Simulation summary

crystal  case  theory  conduction band minimum below the vacuum level [eV]
CaZnAsCl  atomically thin sheet  PBEsol  3.9